Calculated properties

According to DFT-r2SCAN, PdCuAu$_{6}$ (No. 123) has a small-sphere absorption in water over the 400–700 nm range of 25 μm²/μm³ and a small-sphere absorption in water over the 700–1350 nm range of 3.8 μm²/μm³. At the DFT-r2SCAN level, Ca$_{2}$Zn$_{2}$Al$_{3}$ (No. 12) shows a small-sphere absorption in water over the 400–700 nm range of 14 μm²/μm³ and a small-sphere absorption in water over the 700–1350 nm range of 5.1 μm²/μm³. According to DFT-r2SCAN, V$_{2}$CrZn (No. 123) has a small-sphere absorption in water over the 400–700 nm range of 8.9 μm²/μm³ and a small-sphere absorption in water over the 700–1350 nm range of 2.9 μm²/μm³. At the DFT-r2SCAN level, ZrPtCuZn (No. 216) shows a small-sphere absorption in water over the 400–700 nm range of 15 μm²/μm³ and a small-sphere absorption in water over the 700–1350 nm range of 7.0 μm²/μm³. At the DFT-r2SCAN level, CaAu$_{2}$GaSn (No. 129) shows a small-sphere absorption in water over the 400–700 nm range of 21 μm²/μm³ and a small-sphere absorption in water over the 700–1350 nm range of 4.1 μm²/μm³. According to r²SCAN+rVV10, La2In3Bi3 (Pmmm) has a small-sphere absorption in water over the 400–700 nm range of 16 μm²/μm³ and a small-sphere absorption in water over the 700–1350 nm range of 3.0 μm²/μm³. At the DFT-r2SCAN level, Sc$_{3}$Hf$_{2}$Zr$_{3}$ (No. 71) shows a small-sphere absorption in water over the 400–700 nm range of 19 μm²/μm³ and a small-sphere absorption in water over the 700–1350 nm range of 4.7 μm²/μm³. At the r²SCAN+rVV10 level, Ca$_{2}$AuBi (No. 123) shows a small-sphere absorption in water over the 400–700 nm range of 31 μm²/μm³ and a small-sphere absorption in water over the 700–1350 nm range of 2.8 μm²/μm³.